When a wurtzite-phase Al0.67Sc0.33N (0001) layer between two grounded Ti-terminated TiN (111) contacts (8 cation planes thick, ordered alloy with zigzag chains of the rarer cation, rock-salt TiN strained to fit the film, abrupt single-domain model, with 1 N removed and 1 O added for each outermost cation at its top interface, polarized toward the top interface) is calculated with PBEsol on r²SCAN+rVV10 geometries (remark: the same calculation in HSE06 missed its lab check; the electrode is strained by up to 5.6%; a band edge is near the Fermi level in r2SCAN+rVV10, so carriers may spill into the film), the φ_Bn at the interface where P points from the electrode into the film is 0.33 eV, the electron barrier height for polarization directed toward the interface is -0.06 eV, the hole Schottky barrier height with polarization pointing away from the interface is 2.30 eV and the E_F − E_V at the interface that the polarisation points towards is 2.69 eV. We ran r²SCAN+rVV10 on a wurtzite AlN(0001) thin-film capacitor with its top and bottom Pt(111) electrodes shorted together (8 cation planes thick, fcc Pt strained to fit the film, abrupt single-domain model, with 1/3 N added for each outermost cation at its top interface, polarized toward the top interface) (remark: the same calculation in HSE06 missed its lab check; an electrode reconstructed) and found that its φ_Bn at the interface where P points from the electrode into the film is 3.49 eV, its electron barrier height for polarization directed toward the interface is 3.01 eV, its hole Schottky barrier height with polarization pointing away from the interface is 1.43 eV and its E_F − E_V at the interface that the polarisation points towards is 1.90 eV. We ran PBEsol with a finer k-mesh on r²SCAN+rVV10 geometries on the short-circuited TiN(111)/Pca2_1-Hf0.5Zr0.5O2(001)/TiN(111) heterostructure with each electrode terminated by its Ti plane (8 cation planes, ordered alloy model, TiN in the rock-salt structure strained to fit the film, abrupt interfaces with a single polar domain, P counted from cubic fluorite, top-interface first electrode plane with its metal swapped for Pt, polarized away from the top interface) (remark: the same calculation in HSE06 missed its lab check; an electrode reconstructed; the film became distorted at an interface) and found that its φ_Bn at the interface where P points from the electrode into the film is 2.30 eV, its electron barrier height for polarization directed toward the interface is 0.44 eV, its hole Schottky barrier height with polarization pointing away from the interface is 1.71 eV and its E_F − E_V at the interface that the polarisation points towards is 3.57 eV. When FE Hf0.5Zr0.5O2(111) (Pca2_1) between (111)-oriented iridium plates with no voltage across them (6 cation planes thick, ordered alloy, fcc Ir strained to fit the film, abrupt single-domain model, polarization counted from cubic fluorite, with 1 O removed for each outermost cation at its top interface, polarized toward the top interface) is calculated with PBEsol on r²SCAN+rVV10 geometries (remark: the same calculation in HSE06 missed its lab check), the φ_Bn at the interface where P points from the electrode into the film is 1.71 eV, the electron barrier height for polarization directed toward the interface is 1.14 eV, the hole Schottky barrier height with polarization pointing away from the interface is 2.27 eV and the E_F − E_V at the interface that the polarisation points towards is 2.84 eV.